Calculated properties

We ran r2SCAN on Sr3Be4N4Te (I4/mcm) and found that its ε(0) is 13.4. When V2LaK3O8 (C2/m, monoclinic) is calculated with HSE06, the calculated VBM–CBM gap is 5.07 eV.